Calculated properties

compound; symmetry; case; theory; remark; result
aluminum nitride (AlN); -; Ge dopant on an Al site (Ge(Al)), charge 0, spin 1/2, about Cs symmetry, nucleus: Al with 4 N at 1.86 to 1.90 Å, 3.17 Å from the atom with the most spin, mean of 2 alike; hybrid DFT (HSE06); "this charge is never the stable one; rough, as it's sensitive to the k-mesh; the isotropic part lacks core polarization"; "²⁷Al principal hyperfine constant Aii (smallest in magnitude) 10.0 MHz; intermediate-magnitude principal value of the ²⁷Al hyperfine tensor 10.5 MHz; largest-magnitude principal component of A(²⁷Al) 14.2 MHz"
Si(110), with one H on each top Si atom; -; "reaction PH2(tBu) → PH(tBu)* + H* (opening one of the surface's Si-Si bonds; PH2(tBu) = (tert-butyl)phosphine), 1.25 nm² cell, gas at 10 Pa"; transition-state theory on HSE06-D3(BJ)//r2SCAN+rVV10; "r2SCAN+rVV10 missed its lab check on sticking probabilities; the product can fall back, so it assumes a further step that takes 1 s"; "log10 of the net turnover frequency in s⁻¹ at 150 °C, neglecting competing reactions -14.3; log10 of the net turnover frequency in s⁻¹ at 250 °C, neglecting competing reactions -13.9; log10 of the net turnover frequency in s⁻¹ at 350 °C, neglecting competing reactions -13.7; log10 of the net turnover frequency in s⁻¹ at 450 °C, neglecting competing reactions -13.6"
SiH3⁻ formation from gaseous Zn(SiH3)2 by electron-induced ion-pair dissociation, leaving Zn(SiH3)⁺; -; -; r2SCAN-D4//ωB97X-D3(BJ); not checked against measurements; thermochemical onset at 0 K 8.46 eV
gas-phase dissociation SiF3(NHtBu)⁺ → SiF3⁺ + NHtBu; -; -; ωB97M-V//ωB97X-D3(BJ); not checked against measurements; dissociation energy (T = 0 K) 4.73 eV
GaN(0001), with three F for every four top Ga atoms; -; "surface N atom (bonded to 4 Ga; 2.3 Å below the surface's top heavy atom; one of 7 alike)"; HSE06 ΔSCF on r2SCAN+rVV10 geometries; "its lab check passed, but had no case like this; the slab has an unscreened polarization field"; N 1s binding energy (referenced to the vacuum level, calibrated to one measured line) 404.35 eV
polar Pca2_1 Hf0.5Zr0.5O2(001) slab between the (110) faces of two tungsten electrodes shorted together; -; 8 cation layers thick, ordered alloy, bcc W strained to match the film, abrupt interfaces, single domain, polarization relative to cubic fluorite, 1/2 extra O per outermost cation at the top interface, P pointing toward that interface; LDA on r2SCAN+rVV10 geometries; the same calculation in HSE06 missed its lab check; "electron injection barrier at the electrode from which the polarization points away 1.24 eV; Schottky barrier for electrons ΦBn (P toward the contact) 1.13 eV; hole Schottky barrier height with polarization pointing away from the interface 2.75 eV; p-type SBH (polarization into the interface) 2.87 eV"
tetragonal Pt11 Zr9; #87; r2SCAN-relaxed structure; DFT (r2SCAN); -; average Fermi velocity 2.95 ×10⁵ m/s
hydroxylated m-HfO2(-111) with terminal and bridging OH coverages of 2.3 and 2.3 nm⁻²; -; "surface Hf atom (bonded to 6 O, and to F of the adsorbate; 1.5 Å below the adsorbate-free surface's top heavy atom; one of 3 alike) beside the adsorbed product of the step O-H* + MoF6 → O-MoF5* + HF, adsorbed at a surface density of 0.76 × 10¹⁴ per cm²"; PBEsol ΔSCF on r2SCAN+rVV10 geometries; "its lab check passed, but had no case like this; the product may have lower forms; less sure for a transition metal in a compound"; Hf 4f7/2 CLS relative to the substrate component 0.32 eV
bare Mo(110); -; "MoOCl4 adsorbed on a full inhibitor layer of 3-hexyne (bound by hexyne → C6H9* + ½ H2; 3.3 per nm²), less one molecule per cell,, 1.54 nm² cell"; r2SCAN+rVV10; not checked against measurements; E_ads of the molecule (negative = bound) -4.83 eV
La4As3; I-43d; r2SCAN structure; LAK; without dispersion, so weakly bound layers or chains may lie too far apart; ρ₀ × λ, isotropic constant electron mean free path 22.9 ×10⁻¹⁶ Ω m²
Si(001)-(2×1):H surface, apart from the reacting sites; -; "reaction Si3H8(g) → SiH(SiH3)2* + H* (dissociative adsorption; SiH(SiH3)2 goes to the Ge atom and H to the Si atom) at the two atoms of one dimer (bare Si and bare Ge), surface cell area 2.36 nm²"; transition-state theory on rev-vdW-DF2//r2SCAN+rVV10; r2SCAN+rVV10 missed its lab check on barriers; "base-10 logarithm of the per-site rate (s⁻¹, per free site) of barrier crossing from the gas at 1 Torr and 400 °C 2.1; base-10 logarithm of the per-site rate (s⁻¹, per free site) of barrier crossing from the gas at 1 Torr and 600 °C 1.8; base-10 logarithm of the per-site rate (s⁻¹, per free site) of barrier crossing from the gas at 1 Torr and 800 °C 1.7; base-10 logarithm of the per-site rate (s⁻¹, per free site) of barrier crossing from the gas at 1 Torr and 1000 °C 1.6; log10 k (s⁻¹) for barrier crossing from the adsorbed state, 400 °C 10.0; log10 k (s⁻¹) for barrier crossing from the adsorbed state, 600 °C 10.5"
heavily doped SiGe (F-43m) with 1.56% substitution of Si by Al ([Al] = 3.7×10²⁰ cm⁻³); -; chemically ordered alloy, periodic neutral impurities, r2SCAN lattice of the undoped host; DFT (r2SCAN); not checked against measurements; SOC-induced change in E_VBM − EF (undoped host, rigid-band approximation, same hole concentration) 0.053 eV